Calculated properties

| compound | symmetry | system | theory | remark | electron band mass [m_0] |
|---|---|---|---|---|---|
| ordered Mg0.5Cd0.25Zn0.25S | P3m1, no. 156 | (0001) biaxial strain, ε = -1.2% | DFT-LDA | - | 0.20 |
| B3 beryllium sulphide | - | +2% (001) biaxial strain, out-of-plane dimension fixed | TPSS | - | 0.37 |
| carbon dioxide | Cmce, no. 64 | - | r2SCAN+rVV10 | - | 0.71 |
| C10H15N3O8 | P1, no. 1 | - | DFT-LDA | - | 4.07 |
| ordered PbMg0.5Zn0.5Se2 | Pm, no. 6 | same cell size and shape as Pb2CdZnSe4 | GGA-PBEsol | - | 0.53 |
| silicon(IV) selenide | C2221, no. 20 | - | r2SCAN meta-GGA | - | 1.22 |
| C6H2Cl2O4 | P21/c, no. 14 | under 3 GPa | PBEsol+D3(BJ) | - | 2.03 |
| Cu2CdSiSe2Te2 | C2, no. 5 | - | r2SCAN meta-GGA | - | 0.10 |
| ZnTiBr6 | R-3, no. 148 | - | GGA-PBEsol | doubtful | 1.35 |
| RbPbRhF6 | F-43m, no. 216 | under 4 GPa | GGA-PBEsol | - | 0.85 |
| Ga3N2P | Cmc21, no. 36 | - | SCAN+rVV10 | - | 0.16 |
| Sc2In2Al3N7 | Cm, no. 8 | uniaxial strain ε = -0.8% along [010] | GGA-PBEsol | - | 0.86 |
| K2Li2HfS4 | C2/m | - | AM05 | doubtful | 0.52 |
| ZrPtS4 | C2/m | - | DFT-LDA | - | 0.82 |
| HfSnPtS6 | P3m1, no. 156 | - | rev-vdW-DF2 | - | 0.50 |
| InGaS3 | R3m, no. 160 | - | vdW-DF2 | - | 0.25 |